Simulation summary

Formula, Symmetry, Case, Method, Remark, Result
sinoite (disilicon dinitride oxide), -, "silicon monovacancy (VSi), charge 0, atom: O with 1 Si at 1.56 Å, 2.5 Å from the defect", r²SCAN, the vacancy's electrons may be shared out unevenly, net Bader charge on O in the ground state -1.52 e; shift in the QTAIM atomic charge of O from its value in the defect-free crystal 0.12 e
clean Ru(0001), -, "bis(ethylcyclopentadienyl)ruthenium adsorbed on a full inhibitor layer of C6H6 (bound by C6H6 → C6H6*; 2.5 per nm²), less one molecule per cell,, 1.57 nm² supercell, gas pressure 10 Pa", transition-state theory on r2SCAN+rVV10, not checked against measurements; with estimated vibrations, "log10 of the equilibrium fractional coverage of the molecular (non-dissociated) precursor state at 250 °C, ignoring its reactions -6.0"
perovskite SrHfO3 with 1 Ga_Hf and 1 Ta_Hf substitutions in 8 formula units, -, "stress-free P-1 structure, most stable ordering found, pseudocubic frame with a ≤ b ≤ c", DFT-LDA, not checked against measurements, "a-axis length 4.001 Å; unit-cell edge length b 4.004 Å; unit-cell edge length c 4.010 Å; volume per formula unit 64.26 Å³; ⟨B–X–B⟩ angle (B = octahedral cation, X = bridging anion) 158.0 degrees; largest departure of a unit-cell angle from 90° 0.2 degrees"
(11-20) facet of α-AlF3, -, "ligand transfer F* + TiCl4 → Cl* + TiFCl3, which hands Cl to a top Al atom (originally bonded to 5 F), 1.39 nm² surface cell", transition-state theory on rev-vdW-DF2//r2SCAN+rVV10, r2SCAN+rVV10 missed its lab check on barriers; a higher saddle may lie on the way; a ligand has nearly transferred in the adsorbed state; a lower path may exist; the products lie above the transition state, log10(k/s⁻¹) from the adsorbed state at 150 °C 6.6; log10(k/s⁻¹) from the adsorbed state at 250 °C 7.6; log10(k/s⁻¹) from the adsorbed state at 350 °C 8.3
ZrSiO4, I41/amd, Ga on Zr's site, r2SCAN with HSE06 band edges, this method missed its lab check, highest stable charge state 1 e
"MeOH adsorbed on bare α-quartz SiO2(0001), closed by siloxane bridges", -, "coverage 0.70 per nm², intact", r2SCAN+rVV10, not checked against measurements, adsorption energy (negative if bound) -0.28 eV
trisilicon tetranitride (Si3N4), "P63/m, no. 176", "β-Si3N4 type, [2-1-10] tension, other stress components relaxed", r²SCAN, -, d(Si–N) of the most stretched bond at tensile strain ε = 23.1% 2.898 Å; d(Si–N) of the most stretched bond at tensile strain ε = 23.8% 2.992 Å; d(Si–N) of the most stretched bond at tensile strain ε = 25% 3.156 Å
gas-phase dissociative ionization e⁻ + SiHMe(OEt)2 → SiHMe(OEt)⁺ + OEt + 2 e⁻, -, -, B2GP-PLYP-D3(BJ)//ωB97X-D3(BJ), not checked against measurements; a structure keeps a stray imaginary mode, reaction threshold energy from thermochemistry at 0 K 11.37 eV